Simulation summary

We ran r2SCAN meta-GGA on Si on Al's site in theta-Al2O3 [C2/m] (in its lowest form at each charge) (remark: not checked against measurements) and found that its relaxation volume (charge -1, Fermi level at the valence band top) is 4.2 Å³, its relaxation volume (charge -1, Fermi level at the conduction band bottom) is -3.0 Å³, its slope of the formation energy with tensile biaxial strain in the (001) plane (charge -1, Fermi level at the valence band top) is -12 meV/% and its slope of the formation energy with tensile strain under uniaxial stress along [100] (charge -1, Fermi level at the valence band top) is -64 meV/%. We ran HSE06 hybrid DFT on N on O's site next to a vacancy of O in monoclinic HfO2 [P21/c] (in its lowest form at each charge) (remark: not checked against measurements) and found that its relaxation volume (charge -1, Fermi level at the valence band top) is 0.9 Å³, its relaxation volume (charge -1, Fermi level at the conduction band bottom) is 0.8 Å³, its slope of the formation energy with tensile biaxial strain in the (001) plane (charge -1, Fermi level at the valence band top) is -42 meV/% and its slope of the formation energy with tensile strain under uniaxial stress along [100] (charge -1, Fermi level at the valence band top) is -53 meV/%. When a Hg_In center in bixbyite In2O3 (charge-state-specific ground-state geometry) is calculated with DD-r2SCAN (remark: not checked against measurements), the relaxation volume (charge +1, Fermi level at the valence band top) is 3.5 Å³, the relaxation volume (charge +1, Fermi level at the conduction band bottom) is 9.2 Å³, the slope of the formation energy with tensile biaxial strain in the (001) plane (charge +1, Fermi level at the valence band top, minimum over orientations) is -63 meV/%, the slope of the formation energy with tensile biaxial strain in the (001) plane (charge +1, Fermi level at the valence band top, maximum over orientations) is -25 meV/%, the slope of the formation energy with tensile strain under uniaxial stress along [110] (charge +1, Fermi level at the valence band top, minimum over orientations) is -79 meV/% and the slope of the formation energy with tensile strain under uniaxial stress along [110] (charge +1, Fermi level at the valence band top, maximum over orientations) is 61 meV/%. When the (V_Si–O_i) defect complex in 4H-SiC [P63mc] (charge-state-specific ground-state geometry) is calculated with r2SCAN meta-GGA (remark: not checked against measurements), the relaxation volume (charge -1, Fermi level at the valence band top) is 1.5 Å³, the relaxation volume (charge -1, Fermi level at the conduction band bottom) is 1.2 Å³, the slope of the formation energy with tensile biaxial strain in the (001) plane (charge -1, Fermi level at the valence band top) is 96 meV/%, the slope of the formation energy with tensile strain under uniaxial stress along [100] (charge -1, Fermi level at the valence band top, minimum over orientations) is -22 meV/% and the slope of the formation energy with tensile strain under uniaxial stress along [100] (charge -1, Fermi level at the valence band top, maximum over orientations) is 160 meV/%. When a Mg_Ga center in beta-Ga2O3 (charge-state-specific ground-state geometry) is calculated with HSEsol (remark: not checked against measurements), the relaxation volume (charge +1, Fermi level at the valence band top) is 5.5 Å³ and the relaxation volume (charge +1, Fermi level at the conduction band bottom) is 12.6 Å³. We ran HSE06 hybrid DFT on a P_i center in wurtzite BeO (at the energy minimum of the migration path) (remark: a rival form or path lies close; not checked against measurements) and found that its relaxation volume (charge -1, Fermi level at the valence band top) is 25.0 Å³ and its relaxation volume (charge -1, Fermi level at the conduction band bottom) is 17.0 Å³. When a vacancy of Ga next to a vacancy of N in wurtzite GaN [P63mc] (in its lowest form at each charge) is calculated with HSE06 hybrid DFT (remark: not checked against measurements), the relaxation volume (charge 0) is 8.3 Å³, the slope of the formation energy with tensile biaxial strain in the (001) plane (charge 0) is -161 meV/%, the slope of the formation energy with tensile strain under uniaxial stress along [100] (charge 0, minimum over orientations) is -75 meV/% and the slope of the formation energy with tensile strain under uniaxial stress along [100] (charge 0, maximum over orientations) is -45 meV/%. When a W_i center in Si-I (at the energy minimum of the migration path) is calculated with DFT (PBEsol) (remark: the same calculation in r2SCAN missed its lab check), the relaxation volume (charge 0) is 1.0 Å³. We ran DFT (PBEsol) on a N_i center in monoclinic InGaZnO4 [P2/m] (ordered-cation model, at the energy minimum of the migration pathway) (remark: a rival form or path lies close; not checked against measurements) and found that its relaxation volume (charge +3, Fermi level at the valence band top) is 24.4 Å³ and its relaxation volume (charge +3, Fermi level at the conduction band bottom) is 34.3 Å³. We ran r2SCAN meta-GGA on S on C's site in C [Fd-3m] (in its lowest form at each charge) and found that its relaxation volume (charge +2, Fermi level at the valence band top) is 7.8 Å³, its relaxation volume (charge +2, Fermi level at the conduction band bottom) is 9.5 Å³, its slope of the formation energy with tensile biaxial strain in the (001) plane (charge +2, Fermi level at the valence band top) is -393 meV/% and its slope of the formation energy with tensile strain under uniaxial stress along [110] (charge +2, Fermi level at the valence band top) is -194 meV/%. When a Si_Zr center in rock-salt ZrN [Fm-3m] is calculated with RPBE (remark: not checked against measurements), the relaxation volume is -5.7 Å³, the slope of the formation energy with tensile biaxial strain in the (001) plane is 132 meV/% and the slope of the formation energy with tensile strain under uniaxial stress along [100] is 54 meV/%. We ran r2SCAN meta-GGA on He bound to the Ta vacancy in hexagonal TaN [P-6m2] (He coordinated by 6 N and 8 Ta) (remark: rough, from a coarse k-mesh) and found that its relaxation volume is -2.6 Å³.